* Na2Zn2Si2O7 (Ama2), electrons: HSE06 + spin-orbit coupling Seebeck coefficient (1e+18 cm⁻³ doping, 900 K) -535 μV K⁻¹, Seebeck coefficient (1e+19 cm⁻³ doping, 900 K) -339 μV K⁻¹, Seebeck coefficient (1e+20 cm⁻³ doping, 900 K) -157 μV K⁻¹
* MoNb$_{2}$O$_{8}$ (P1, #1), hole carriers: r2SCAN + spin-orbit coupling Seebeck coefficient (1e+18 cm⁻³ doping, 900 K) 788 μV K⁻¹, Seebeck coefficient (1e+19 cm⁻³ doping, 900 K) 590 μV K⁻¹, Seebeck coefficient (1e+20 cm⁻³ doping, 900 K) 392 μV K⁻¹, Seebeck coefficient (1e+21 cm⁻³ doping, 900 K) 199 μV K⁻¹
* HP-clinoenstatite MgSiO$_{3}$, hole carriers: HSE06 + spin-orbit coupling Seebeck coefficient (1e+18 cm⁻³ doping, 900 K) 807 μV K⁻¹, Seebeck coefficient (1e+19 cm⁻³ doping, 900 K) 609 μV K⁻¹, Seebeck coefficient (1e+20 cm⁻³ doping, 900 K) 410 μV K⁻¹, Seebeck coefficient (1e+21 cm⁻³ doping, 900 K) 211 μV K⁻¹
* C$_{4}$H$_{6}$N$_{11}$NaO$_{2}$ (C2/c, #15), hole carriers: r2SCAN + spin-orbit coupling Seebeck coefficient (1e+18 cm⁻³ doping, 900 K) 728 μV K⁻¹, Seebeck coefficient (1e+19 cm⁻³ doping, 900 K) 530 μV K⁻¹, Seebeck coefficient (1e+20 cm⁻³ doping, 900 K) 331 μV K⁻¹, Seebeck coefficient (1e+21 cm⁻³ doping, 900 K) 129 μV K⁻¹
* TaLu$_{3}$O$_{7}$ (C222$_{1}$, #20), electron carriers: HSE06 + spin-orbit coupling Seebeck coefficient (1e+18 cm⁻³ doping, 900 K) -770 μV K⁻¹, Seebeck coefficient (1e+19 cm⁻³ doping, 900 K) -572 μV K⁻¹, Seebeck coefficient (1e+20 cm⁻³ doping, 900 K) -375 μV K⁻¹, Seebeck coefficient (1e+21 cm⁻³ doping, 900 K) -184 μV K⁻¹
* CuBaAs (P-6m2, #187), hole carriers: HSE06 + spin-orbit coupling Seebeck coefficient (1e+18 cm⁻³ doping, 900 K) 203 μV K⁻¹, Seebeck coefficient (1e+19 cm⁻³ doping, 900 K) 266 μV K⁻¹, Seebeck coefficient (1e+20 cm⁻³ doping, 900 K) 180 μV K⁻¹
* ZrPbO$_{3}$ (Amm2, #38), electron carriers: HSE06 + spin-orbit coupling Seebeck coefficient (1e+18 cm⁻³ doping, 900 K) -579 μV K⁻¹, Seebeck coefficient (1e+19 cm⁻³ doping, 900 K) -382 μV K⁻¹, Seebeck coefficient (1e+20 cm⁻³ doping, 900 K) -194 μV K⁻¹, Seebeck coefficient (1e+21 cm⁻³ doping, 900 K) -68 μV K⁻¹
* Cs2Te (Pnma), electrons: HSE06 + spin-orbit coupling Seebeck coefficient (1e+18 cm⁻³ doping, 900 K) -484 μV K⁻¹, Seebeck coefficient (1e+19 cm⁻³ doping, 900 K) -290 μV K⁻¹, Seebeck coefficient (1e+20 cm⁻³ doping, 900 K) -125 μV K⁻¹
* SnBa$_{2}$ (Pnma, #62), electron carriers: r2SCAN + spin-orbit coupling (remark: The undoped crystal's own electrons and holes change the coefficient by 10 μV/K or more up to 10¹⁹ per cm³ at 600 K and up to 10¹⁹ at 900 K, and the second set's often at heavier doping and lower temperature too. Those values hang on the gap, and on giving electrons and holes the same relaxation time. r2SCAN usually makes a gap too narrow. HSE06 gives these bands a gap of 0.38 eV) Seebeck coefficient (1e+18 cm⁻³ doping, 900 K) -83 μV K⁻¹, Seebeck coefficient (1e+19 cm⁻³ doping, 900 K) -143 μV K⁻¹, Seebeck coefficient (1e+20 cm⁻³ doping, 900 K) -167 μV K⁻¹, Seebeck coefficient (1e+21 cm⁻³ doping, 900 K) -88 μV K⁻¹
* Sr$_{6}$YGaB$_{6}$O$_{18}$ (R-3, #148), hole carriers: r2SCAN + spin-orbit coupling (remark: The holes are so heavy that they may hop rather than move in bands, which the calculation assumes) Seebeck coefficient (1e+18 cm⁻³ doping, 900 K) 875 μV K⁻¹, Seebeck coefficient (1e+19 cm⁻³ doping, 900 K) 676 μV K⁻¹, Seebeck coefficient (1e+20 cm⁻³ doping, 900 K) 478 μV K⁻¹, Seebeck coefficient (1e+21 cm⁻³ doping, 900 K) 278 μV K⁻¹
* ordered CuIn$_{0.5}$Al$_{0.5}$S$_{2}$ (I-42m, #121), electron carriers: HSE06 + spin-orbit coupling Seebeck coefficient (1e+18 cm⁻³ doping, 900 K) -453 μV K⁻¹, Seebeck coefficient (1e+19 cm⁻³ doping, 900 K) -260 μV K⁻¹, Seebeck coefficient (1e+20 cm⁻³ doping, 900 K) -107 μV K⁻¹
* α-PbO (P4/nmm), electrons: r2SCAN + spin-orbit coupling Seebeck coefficient (1e+18 cm⁻³ doping, 900 K) -564 μV K⁻¹, Seebeck coefficient (1e+19 cm⁻³ doping, 900 K) -367 μV K⁻¹, Seebeck coefficient (1e+20 cm⁻³ doping, 900 K) -181 μV K⁻¹
* Sr3Ga2N4 (C2/c), electrons: HSE06 + spin-orbit coupling Seebeck coefficient (1e+18 cm⁻³ doping, 900 K) -465 μV K⁻¹, Seebeck coefficient (1e+19 cm⁻³ doping, 900 K) -272 μV K⁻¹, Seebeck coefficient (1e+20 cm⁻³ doping, 900 K) -113 μV K⁻¹
* SnHgCu$_{2}$Te$_{2}$S$_{2}$ (Fmm2, #42), electron carriers: r2SCAN + spin-orbit coupling (remark: The undoped crystal's own electrons and holes change the coefficient by 10 μV/K or more up to 10¹⁹ per cm³ at 300 K, up to 10²⁰ at 600 K and up to 10²⁰ at 900 K, and the second set's often at heavier doping and lower temperature too. Those values, of which some even have their sign reversed, hang on the overlap, and on giving electrons and holes the same relaxation time. r2SCAN can close a real gap. HSE06 gives these bands a gap of 0.23 eV) Seebeck coefficient (1e+18 cm⁻³ doping, 900 K) -13 μV K⁻¹, Seebeck coefficient (1e+19 cm⁻³ doping, 900 K) -18 μV K⁻¹, Seebeck coefficient (1e+20 cm⁻³ doping, 900 K) -59 μV K⁻¹, Seebeck coefficient (1e+21 cm⁻³ doping, 900 K) -52 μV K⁻¹
* ordered Ge$_{0.4375}$Si$_{0.5625}$ (P1, #1), electron carriers: r2SCAN + spin-orbit coupling (remark: The undoped crystal's own electrons and holes change the coefficient by 10 μV/K or more up to 10¹⁸ per cm³ at 600 K and up to 10¹⁹ at 900 K, and the second set's often at heavier doping and lower temperature too. Those values hang on the gap, and on giving electrons and holes the same relaxation time. r2SCAN usually makes a gap too narrow. HSE06 gives these bands a gap of 1.00 eV) Seebeck coefficient (1e+18 cm⁻³ doping, 900 K) -130 μV K⁻¹, Seebeck coefficient (1e+19 cm⁻³ doping, 900 K) -429 μV K⁻¹, Seebeck coefficient (1e+20 cm⁻³ doping, 900 K) -267 μV K⁻¹, Seebeck coefficient (1e+21 cm⁻³ doping, 900 K) -106 μV K⁻¹
* PtCs$_{2}$Cl$_{4}$ (P4/mmm, #123), hole carriers: HSE06 + spin-orbit coupling (remark: The holes are so heavy that they may hop rather than move in bands, which the calculation assumes) Seebeck coefficient (1e+18 cm⁻³ doping, 900 K) 799 μV K⁻¹, Seebeck coefficient (1e+19 cm⁻³ doping, 900 K) 601 μV K⁻¹, Seebeck coefficient (1e+20 cm⁻³ doping, 900 K) 402 μV K⁻¹, Seebeck coefficient (1e+21 cm⁻³ doping, 900 K) 206 μV K⁻¹
* V2WO8 (Cm), electrons: r2SCAN + spin-orbit coupling Seebeck coefficient (1e+18 cm⁻³ doping, 900 K) -731 μV K⁻¹, Seebeck coefficient (1e+19 cm⁻³ doping, 900 K) -534 μV K⁻¹, Seebeck coefficient (1e+20 cm⁻³ doping, 900 K) -336 μV K⁻¹, Seebeck coefficient (1e+21 cm⁻³ doping, 900 K) -139 μV K⁻¹
* AuKF$_{6}$ (R-3m, #166), electron carriers: HSE06 + spin-orbit coupling Seebeck coefficient (1e+18 cm⁻³ doping, 900 K) -873 μV K⁻¹, Seebeck coefficient (1e+19 cm⁻³ doping, 900 K) -674 μV K⁻¹, Seebeck coefficient (1e+20 cm⁻³ doping, 900 K) -476 μV K⁻¹, Seebeck coefficient (1e+21 cm⁻³ doping, 900 K) -276 μV K⁻¹
* Al$_{2}$MgS$_{4}$ (R-3m, #166), electron carriers: HSE06 + spin-orbit coupling Seebeck coefficient (1e+18 cm⁻³ doping, 900 K) -713 μV K⁻¹, Seebeck coefficient (1e+19 cm⁻³ doping, 900 K) -515 μV K⁻¹, Seebeck coefficient (1e+20 cm⁻³ doping, 900 K) -319 μV K⁻¹, Seebeck coefficient (1e+21 cm⁻³ doping, 900 K) -139 μV K⁻¹
* ScCuTe$_{2}$ (R3m, #160), hole carriers: HSE06 + spin-orbit coupling Seebeck coefficient (1e+18 cm⁻³ doping, 900 K) 71 μV K⁻¹, Seebeck coefficient (1e+19 cm⁻³ doping, 900 K) 188 μV K⁻¹, Seebeck coefficient (1e+20 cm⁻³ doping, 900 K) 156 μV K⁻¹
* Ba2SiS4 (Pnma), holes: r2SCAN + spin-orbit coupling Seebeck coefficient (1e+18 cm⁻³ doping, 900 K) 774 μV K⁻¹, Seebeck coefficient (1e+19 cm⁻³ doping, 900 K) 576 μV K⁻¹, Seebeck coefficient (1e+20 cm⁻³ doping, 900 K) 377 μV K⁻¹, Seebeck coefficient (1e+21 cm⁻³ doping, 900 K) 179 μV K⁻¹
* In$_{3}$BiS$_{4}$ (Cc, #9), hole carriers: HSE06 + spin-orbit coupling Seebeck coefficient (1e+18 cm⁻³ doping, 900 K) 480 μV K⁻¹, Seebeck coefficient (1e+19 cm⁻³ doping, 900 K) 508 μV K⁻¹, Seebeck coefficient (1e+20 cm⁻³ doping, 900 K) 314 μV K⁻¹, Seebeck coefficient (1e+21 cm⁻³ doping, 900 K) 121 μV K⁻¹
* SnAu$_{2}$CaSe$_{4}$ (I222, #23), hole carriers: r2SCAN + spin-orbit coupling Seebeck coefficient (1e+18 cm⁻³ doping, 900 K) 618 μV K⁻¹, Seebeck coefficient (1e+19 cm⁻³ doping, 900 K) 422 μV K⁻¹, Seebeck coefficient (1e+20 cm⁻³ doping, 900 K) 229 μV K⁻¹, Seebeck coefficient (1e+21 cm⁻³ doping, 900 K) 76 μV K⁻¹
* 21R-SiC, hole carriers: HSE06 + spin-orbit coupling Seebeck coefficient (1e+21 cm⁻³ doping, 900 K) 161 μV K⁻¹
* PbIn$_{4}$Sr$_{3}$ (Cmcm, #63), electron carriers: r2SCAN + spin-orbit coupling (remark: The undoped crystal's own electrons and holes change the coefficient by 10 μV/K or more up to 10²¹ per cm³ at 300 K, up to 10²¹ at 600 K and up to 10²¹ at 900 K, and the second set's often at heavier doping and lower temperature too. Those values, of which some even have their sign reversed, hang on the overlap, and on giving electrons and holes the same relaxation time. r2SCAN can close a real gap. HSE06 gives these bands no gap) Seebeck coefficient (1e+18 cm⁻³ doping, 900 K) 5 μV K⁻¹, Seebeck coefficient (1e+19 cm⁻³ doping, 900 K) 5 μV K⁻¹, Seebeck coefficient (1e+20 cm⁻³ doping, 900 K) 2 μV K⁻¹, Seebeck coefficient (1e+21 cm⁻³ doping, 900 K) -18 μV K⁻¹
* MgAgF$_{3}$ (R-3c, #167), electron carriers: HSE06 + spin-orbit coupling Seebeck coefficient (1e+18 cm⁻³ doping, 900 K) -545 μV K⁻¹, Seebeck coefficient (1e+19 cm⁻³ doping, 900 K) -348 μV K⁻¹, Seebeck coefficient (1e+20 cm⁻³ doping, 900 K) -165 μV K⁻¹
* AgZnAlF6 (P-31c), holes: r2SCAN + spin-orbit coupling (remark: The holes are so heavy that they may hop rather than move in bands, which the calculation assumes) Seebeck coefficient (1e+18 cm⁻³ doping, 900 K) 874 μV K⁻¹, Seebeck coefficient (1e+19 cm⁻³ doping, 900 K) 675 μV K⁻¹, Seebeck coefficient (1e+20 cm⁻³ doping, 900 K) 476 μV K⁻¹, Seebeck coefficient (1e+21 cm⁻³ doping, 900 K) 276 μV K⁻¹
* Sr2PdZrO6 (P21/c), holes: HSE06 + spin-orbit coupling Seebeck coefficient (1e+18 cm⁻³ doping, 900 K) 868 μV K⁻¹, Seebeck coefficient (1e+19 cm⁻³ doping, 900 K) 669 μV K⁻¹, Seebeck coefficient (1e+20 cm⁻³ doping, 900 K) 471 μV K⁻¹, Seebeck coefficient (1e+21 cm⁻³ doping, 900 K) 273 μV K⁻¹
* Sb2Te2Se (R3m), electrons: r2SCAN + spin-orbit coupling (remark: The undoped crystal's own electrons and holes change the coefficient by 10 μV/K or more up to 10¹⁸ per cm³ at 300 K, up to 10¹⁹ at 600 K and up to 10²⁰ at 900 K, and the second set's often at heavier doping and lower temperature too. Those values, of which some even have their sign reversed, hang on the gap, and on giving electrons and holes the same relaxation time. r2SCAN usually makes a gap too narrow. HSE06 gives these bands a gap of 0.28 eV) Seebeck coefficient (1e+18 cm⁻³ doping, 900 K) 2 μV K⁻¹, Seebeck coefficient (1e+19 cm⁻³ doping, 900 K) -70 μV K⁻¹, Seebeck coefficient (1e+20 cm⁻³ doping, 900 K) -202 μV K⁻¹, Seebeck coefficient (1e+21 cm⁻³ doping, 900 K) -118 μV K⁻¹
* BaSn (Cmcm), electrons: HSE06 + spin-orbit coupling Seebeck coefficient (1e+18 cm⁻³ doping, 900 K) -12 μV K⁻¹, Seebeck coefficient (1e+19 cm⁻³ doping, 900 K) -12 μV K⁻¹, Seebeck coefficient (1e+20 cm⁻³ doping, 900 K) -16 μV K⁻¹, Seebeck coefficient (1e+21 cm⁻³ doping, 900 K) -45 μV K⁻¹
* ordered In$_{0.75}$Al$_{0.25}$As (P-43m, #215), electron carriers: r2SCAN + spin-orbit coupling (remark: The undoped crystal's own electrons and holes change the coefficient by 10 μV/K or more up to 10¹⁸ per cm³ at 900 K, and the second set's often at heavier doping and lower temperature too. Those values hang on the gap, and on giving electrons and holes the same relaxation time. r2SCAN usually makes a gap too narrow. HSE06 gives these bands a gap of 0.93 eV) Seebeck coefficient (1e+18 cm⁻³ doping, 900 K) -276 μV K⁻¹, Seebeck coefficient (1e+19 cm⁻³ doping, 900 K) -128 μV K⁻¹
* Ge8Se7S (P-1), electrons: r2SCAN + spin-orbit coupling (remark: The undoped crystal's own electrons and holes change the coefficient by 10 μV/K or more up to 10¹⁸ per cm³ at 900 K, and the second set's often at heavier doping and lower temperature too. Those values hang on the gap, and on giving electrons and holes the same relaxation time. r2SCAN usually makes a gap too narrow. HSE06 gives these bands a gap of 1.39 eV) Seebeck coefficient (1e+18 cm⁻³ doping, 900 K) -639 μV K⁻¹, Seebeck coefficient (1e+19 cm⁻³ doping, 900 K) -464 μV K⁻¹, Seebeck coefficient (1e+20 cm⁻³ doping, 900 K) -271 μV K⁻¹, Seebeck coefficient (1e+21 cm⁻³ doping, 900 K) -96 μV K⁻¹